First-principles data

Compound	System	Theory	Remark	Site-to-site standard deviation of the ε(0/-1) transition level relative to the valence band maximum [eV]
amorphous TiO2	In on Ti's site	HSE06	this method failed its lab check; a learned potential made the glass	0.06